Simulation summary

Task: estimate the DFT (r2SCAN) result for hexagonal BaRh₂Zn₃ (space group P6/mmm).
Answer: mean Bader basin volume (Ba) 25.1 Å³, mean Bader basin volume (Rh) 20.5 Å³ and mean Bader basin volume (Zn) 15.7 Å³

Task: estimate the r²SCAN+rVV10 result for orthorhombic Ba₂BiSb₂ (space group Immm).
Answer: mean Bader basin volume (Ba) 29.6 Å³, mean Bader basin volume (Bi) 40.4 Å³ and mean Bader basin volume (Sb) 41.6 Å³

Q: What does DFT (r2SCAN) give for CaY2Mg2 (space group Cmcm)?
A: The mean Bader basin volume (Ca) is 17.7 Å³, the mean Bader basin volume (Y) is 30.8 Å³ and the mean Bader basin volume (Mg) is 35.8 Å³.

Task: estimate the DFT (r2SCAN) result for hexagonal LiYbPb (space group P6̄m2).
Answer: mean Bader basin volume (Li) 4.0 Å³, mean Bader basin volume (Yb) 20.1 Å³ and mean Bader basin volume (Pb) 50.0 Å³

Task: estimate the DFT (r2SCAN) result for HP-RbB₃O₅.
Answer: mean Bader basin volume (Rb) 24.2 Å³, mean Bader basin volume (B) 1.3 Å³ and mean Bader basin volume (O) 13.9 Å³

Q: What does DFT (r2SCAN) give for tetragonal CuAmOTe (space group P4/nmm)?
A: The mean Bader basin volume (Cu) is 14.3 Å³, the mean Bader basin volume (Am) is 19.7 Å³, the mean Bader basin volume (O) is 12.6 Å³ and the mean Bader basin volume (Te) is 32.2 Å³.

Q: What does DFT (r2SCAN) give for orthorhombic Y₂Ru₂Ir₃B₄ (space group Fmmm)?
A: The mean Bader basin volume (Y) is 14.3 Å³, the mean Bader basin volume (Ru) is 15.8 Å³, the mean Bader basin volume (Ir) is 19.4 Å³ and the mean Bader basin volume (B) is 8.1 Å³.

Q: What does r²SCAN+rVV10 give for monoclinic C₁₀H₁₀N₄O₆Zn (space group P2₁/c)?
A: The mean Bader basin volume (Zn) is 9.1 Å³, the mean Bader basin volume (C) is 8.7 Å³, the mean Bader basin volume (O) is 15.9 Å³, the mean Bader basin volume (N) is 12.0 Å³ and the mean Bader basin volume (H) is 3.9 Å³.

Q: What does DFT (r2SCAN) give for Zr3Ni2PdAl3 (space group P-62m)?
A: The mean Bader basin volume (Zr) is 14.6 Å³, the mean Bader basin volume (Ni) is 21.3 Å³, the mean Bader basin volume (Pd) is 28.0 Å³ and the mean Bader basin volume (Al) is 11.4 Å³.

Task: estimate the r²SCAN+rVV10 result for monoclinic CsReBr₆ (space group C2/c).
Answer: mean Bader basin volume (Cs) 35.6 Å³, mean Bader basin volume (Re) 14.3 Å³ and mean Bader basin volume (Br) 33.1 Å³

Q: What does DFT (r2SCAN) give for SrPdAu (space group C2/m)?
A: The mean Bader basin volume (Sr) is 18.6 Å³, the mean Bader basin volume (Pd) is 24.4 Å³ and the mean Bader basin volume (Au) is 27.3 Å³.

Q: What does DFT (r2SCAN) give for Mg3MnH7 (space group P63/mmc)?
A: The mean Bader basin volume (Mg) is 5.8 Å³, the mean Bader basin volume (Mn) is 12.1 Å³ and the mean Bader basin volume (H) is 9.4 Å³.

Q: What does DFT (r2SCAN) give for hexagonal Na₂Nb₂(P₂O₇)₃ (space group P6₃/m)?
A: The mean Bader basin volume (Na) is 8.3 Å³, the mean Bader basin volume (Nb) is 8.8 Å³, the mean Bader basin volume (P) is 2.9 Å³ and the mean Bader basin volume (O) is 17.2 Å³.

Task: estimate the DFT (r2SCAN) result for TiTa4Nb5 (space group P4/mmm).
Answer: mean Bader basin volume (Ti) 12.8 Å³, mean Bader basin volume (Ta) 18.9 Å³ and mean Bader basin volume (Nb) 18.2 Å³

Q: What does r²SCAN+U+rVV10 give for Co2PdBr6 (space group C2/c)?
A: The mean Bader basin volume (Co) is 14.1 Å³, the mean Bader basin volume (Pd) is 18.3 Å³ and the mean Bader basin volume (Br) is 32.9 Å³.

Q: What does r²SCAN+rVV10 give for C30H30O6S2 (space group C2)?
A: The mean Bader basin volume (C) is 10.1 Å³, the mean Bader basin volume (H) is 6.6 Å³, the mean Bader basin volume (O) is 15.4 Å³ and the mean Bader basin volume (S) is 15.2 Å³.

Task: estimate the DFT (r2SCAN) result for rhombohedral Ir₂S₃ (space group R3̄c).
Answer: mean Bader basin volume (Ir) 15.8 Å³ and mean Bader basin volume (S) 16.8 Å³

Task: estimate the DFT (r2SCAN) result for tetragonal Zr₂PdPtCu₂Al₂ (space group P4̄m2).
Answer: mean Bader basin volume (Zr) 13.1 Å³, mean Bader basin volume (Pd) 22.8 Å³, mean Bader basin volume (Pt) 26.4 Å³, mean Bader basin volume (Cu) 15.8 Å³ and mean Bader basin volume (Al) 10.0 Å³

Q: What does r²SCAN+rVV10 give for triclinic C₁₃H₁₄Cl₂F₆N₃P (space group P1̄)?
A: The mean Bader basin volume (C) is 9.5 Å³, the mean Bader basin volume (H) is 5.9 Å³, the mean Bader basin volume (P) is 2.2 Å³, the mean Bader basin volume (N) is 12.1 Å³, the mean Bader basin volume (Cl) is 28.0 Å³ and the mean Bader basin volume (F) is 14.8 Å³.

Task: estimate the DFT (r2SCAN) result for tetragonal Cs₂OsO₂F₄ (space group I4/mmm).
Answer: mean Bader basin volume (Cs) 35.2 Å³, mean Bader basin volume (Os) 10.2 Å³, mean Bader basin volume (O) 17.4 Å³ and mean Bader basin volume (F) 16.0 Å³

Task: estimate the r²SCAN+rVV10 result for Ba3Sc2S6 (space group I4/mmm).
Answer: mean Bader basin volume (Ba) 27.2 Å³, mean Bader basin volume (Sc) 10.9 Å³ and mean Bader basin volume (S) 33.0 Å³

Q: What does r²SCAN+rVV10 give for Fr2AgInCl6 (space group Fm-3m)?
A: The mean Bader basin volume (Fr) is 39.9 Å³, the mean Bader basin volume (Ag) is 18.6 Å³, the mean Bader basin volume (In) is 13.6 Å³ and the mean Bader basin volume (Cl) is 29.3 Å³.

Q: What does DFT (r2SCAN) give for monoclinic Sr₆AuSn₂ (space group P2₁/c)?
A: The mean Bader basin volume (Sr) is 29.6 Å³, the mean Bader basin volume (Au) is 47.8 Å³ and the mean Bader basin volume (Sn) is 70.8 Å³.

Task: estimate the DFT (r2SCAN) result for Ce6Ru2Hg (space group C2/m).
Answer: mean Bader basin volume (Ce) 23.5 Å³, mean Bader basin volume (Ru) 23.2 Å³ and mean Bader basin volume (Hg) 35.8 Å³